DFT results

r2SCAN predicts that FeCo7 [P4/mmm] has a formation energy from the elements of -0.05 eV per atom.
r2SCAN predicts that CF2NaO3Yb [Pnma, #62] has a formation energy from the elements of -2.79 eV per atom.
r2SCAN gives As2FrO8Ta [C2/m, #12] a formation energy from the elements of -2.00 eV per atom.
r2SCAN predicts that CuPt9Sb2 [P4/mmm, #123] has a formation energy from the elements of -0.18 eV per atom.
r2SCAN predicts that InMgRu [Cmcm, #63] has a formation energy from the elements of -0.10 eV per atom.
r2SCAN+rVV10 gives I8K6Sn [Fm-3m, #225] a formation energy from the elements of -1.45 eV per atom.
r2SCAN+U predicts that F8Na2PuSr [I-4m2, #119] has a formation energy from the elements of -3.73 eV per atom.
r2SCAN+U predicts that Cs2F8Np [I4/mmm, #139] has a formation energy from the elements of -3.14 eV per atom.